* Mg2CdSn3O6 [Cm, no. 8], shear strain of +4.5% between the [100] and [010] directions: r²SCAN+D3(BJ) (remark: doubtful) directional harmonic mean hole mass ⟨1/mh*⟩⁻¹ 0.869 m₀
* Sr2SiO4 [I4/mmm, no. 139]: LDA directional harmonic mean hole mass ⟨1/mh*⟩⁻¹ 1.148 m₀, Voigt–Reuss–Hill shear modulus 94.02 GPa, polycrystalline Young's modulus (Hill) 234.4 GPa, C11 255.0 GPa, C12 101.7 GPa
* PbCdS2 [P3m1, no. 156], at 2 GPa: PBEsol (remark: doubtful) directional harmonic mean hole mass ⟨1/mh*⟩⁻¹ 0.619 m₀
* Se [C2/c, no. 15], at 2 GPa: r²SCAN+D3(BJ) directional harmonic mean hole mass ⟨1/mh*⟩⁻¹ 0.314 m₀ [expt.: Se (trigonal, P3121) at ambient pressure: hole mass 1.4 m_e (density-of-states)]